First-principles data

Nb5CrCN5 (Pm)
functional: r²SCAN
remark: not the ground state
density of states within about 0.4 eV of the Fermi energy: 0.371 states/eV per atom
spin polarization near EF: 6.43 %
max. atomic spin moment ms: 2.750 μB

(112̄0) GaCs₃F₆ surface (R3̄, No. 148), 10.1 Å film
functional: r²SCAN
remark: doubtful: the cells may differ in a second way, such as a distortion that only some of them made, so their differences needn't come from the stated change
calculated energy gap: 6.37 eV

Ti₃SiO (Cmcm, No. 63), Ge_Si center, 1 in 6
functional: r2SCAN+rVV10
density of states within about 0.4 eV of the Fermi energy: 0.470 states/eV per atom

AgSrBa₂ (R3m, No. 160), neutral V_Sr center, 28-atom cell, from the pure elements
functional: r²SCAN
formation energy: 0.98 eV

GaZn₂Sc₃ (P4/mmm, No. 123), neutral Hᵢ center, 24-atom cell, from the pure elements
functional: PET-MAD-S 1.6 (machine-learned potential)
formation energy: -0.13 eV

PdPtGe (P4/nmm), (100) surface, 5.7 Å film
functional: PET-OMAD-S (machine-learned potential)
surface energy σ: 1.43 J m-2

(100) CuNiLaSi₂ surface (P4/nmm, No. 129), 4.1 Å film
functional: HSE
calculated energy gap: 0.00 eV

La2H5 (I41/amd)
functional: HSE
density of states within about 0.4 eV of the Fermi energy: 0.128 states/eV per atom